{"formula": "Ti2Nb2CrN5", "sg": "R-3m", "case": "R-3m order with 43% unlike pairs", "xc": "r2SCAN meta-GGA", "remark": "doubtful", "energy relative to the R-3m ordering with 29% unlike pairs [meV per atom]": -3.810}
{"formula": "Pb5 S1 Se2 Te2", "sg": "R-3m", "case": "ordered R-3m structure with 14% unlike-atom pairs", "xc": "DFT (PBEsol)", "energy relative to the R-3m ordering with 29% unlike pairs [meV per atom]": 0.097}